Calculated properties

compound; system; theory; remark; core-level In 3d binding-energy shift (relative to its element's mean in the defect-free film, mean over 28 sites where that is In) [eV]; core-level In 3d binding-energy shift (relative to its element's mean in the defect-free film, lowest of 28 sites where that is In) [eV]; core-level In 3d binding-energy shift (relative to its element's mean in the defect-free film, highest of 28 sites where that is In) [eV]; scatter (1σ) of the core-level In 3d binding-energy shift (over 28 sites where that is In) [eV]; core-level In 3d binding-energy shift (relative to its element's mean in the defect-free film, mean over the 5 sites where it's bonded to 3 O) [eV]; core-level In 3d binding-energy shift (relative to its element's mean in the defect-free film, mean over the 16 sites where it's bonded to 4 O) [eV]
amorphous InGaZnO₄ quenched at 270 K/ps; metal with a share of the trapped electrons at an O vacancy (charge 0); HSE06 ΔSCF on r2SCAN geometries; "not checked against measurements; a learned potential made the glass; some sites aren't minima in HSE06; some sites include a lasting rearrangement of the glass"; -0.28; -0.88; 0.37; 0.29; -0.09; -0.35